Calculated properties

Task: estimate the rVV10 result for HfSn2S2Se4 (#156).
Answer: effective mass of electrons 0.43 m_e

Task: estimate the evGW0@PBEsol result for Al2CO (#166) (+0.75% biaxial strain in the (10-10) plane).
Answer: theoretical minimum direct energy gap 1.899 eV